- S-substituted 4H-SiC (P63mc, 6.25% of C atoms replaced, dopant density 3.0×10²¹ cm⁻³), periodic array of neutral dopants, site beside 4 Si (hexagonal), at the undoped r2SCAN lattice, a competing form, moved to the site beside 4 Si (quasi-cubic), site symmetry 3m: r2SCAN (remark: not checked against measurements) energy above the most stable configuration (3m site symmetry) 0.18 eV, average bond length around S 2.253 angstrom, minimum nearest-neighbor bond length d_min of S 2.138 angstrom, longest bond distance from S to its first coordination shell 2.291 angstrom, distance of S from the ideal lattice position 0.06 angstrom